Simulation summary

1. (100)-oriented tetragonal HfScMg surface (space group P4/nmm, No. 129), 7.9 Å thick: HSE06 (remark: doubtful: it includes the strain energy of another functional's geometry) surface energy per unit area 1.43 J m⁻²
2. (11-20)-oriented trigonal Zn<sub>2</sub>BeSe<sub>2</sub>Te surface (space group P3m1, No. 156), 6.0 Å thick: r²SCAN+D3(BJ) ionization energy 5.86 eV
3. (110)-oriented tetragonal Rb<sub>4</sub>CsBr<sub>5</sub> surface (space group I4/mmm, No. 139), 3.5 Å thick: PBEsol ionization energy 5.63 eV
4. monoclinic WNiLaNaO<sub>6</sub> (space group P2<sub>1</sub>/m, No. 11), neutral V<sub>O</sub> (site 2 of 4), 40-site supercell: PBEsol largest displacement of a host atom 0.378 Å
5. tetragonal BaGeAs<sub>2</sub> (space group I-42d, No. 122): PBEsol c<sub>44</sub> 13.71 GPa, isotropic Poisson ratio (VRH) 0.316, longitudinal wave speed c<sub>L</sub> in a polycrystal 3.521 km/s, polycrystalline transverse sound velocity 1.827 km/s, Debye temperature from elastic constants 201.9 K
6. monoclinic Si<sub>4</sub>C (space group C2, No. 5), Bi<sub>Si</sub> (site 4 of 5), 1 of 32 replaced: PBEsol ΔE<sub>sub</sub> 2.31 eV
7. tetragonal GaMn<sub>2</sub>Ta (space group P4/mmm, No. 123): r2SCAN (remark: doubtful: the run may have ended in a false, metastable or unconverged electronic or spin state) a-axis lattice constant 4.053 Å, length of lattice vector c 3.341 Å
8. (11-20)-oriented hexagonal IrV<sub>2</sub>C surface (space group P6<sub>3</sub>/mmc, No. 194), 7.1 Å thick: r2SCAN surface energy per unit area 3.23 J m⁻²
9. rhombohedral Al<sub>4</sub>CdP<sub>4</sub>Se (space group R3m, No. 160), neutral P<sub>Al</sub> (site 1 of 4), 40-atom cell, μ<sub>i</sub> = μ<sub>i</sub>(pure element): HSE06 (remark: doubtful: it includes the strain energy of another functional's geometry) formation enthalpy 3.53 eV
10. (110)-oriented cubic GaZnRhIr surface (space group F-43m, No. 216), 4.2 Å thick: PBEsol+DMFT theoretical electronic band gap 0.00 eV
11. Pd4Cu3In2 (space group C2/m): PBEsol B<sub>0</sub> 160 GPa
12. (10-10)-oriented rhombohedral BiInSe<sub>2</sub> surface (space group R-3m, No. 166), 11.0 Å thick: HISS+SOC (remark: doubtful: it includes the strain energy of another functional's geometry) surface energy per unit area 0.31 J m⁻²
13. Hf2Co3Si4 (space group P21/c), neutral Co vacancy (6-fold site), 36-atom cell, from the pure elements: r2SCAN formation enthalpy 1.89 eV
14. Pt3CuAl2 (space group P4/mmm), (110) surface, 4.0 Å film: HSE12s+SOC theoretical electronic band gap 0.00 eV
15. rhombohedral Cr<sub>2</sub>C (space group R-3m, No. 166), P<sub>C</sub>, P doping level: 25%: PBEsol density of states within about 0.4 eV of the Fermi energy 0.838 states/eV per atom
16. monoclinic AlMg<sub>2</sub>NaSeS<sub>3</sub> (space group Cm, No. 8): HSE06 theoretical electronic band gap 4.11 eV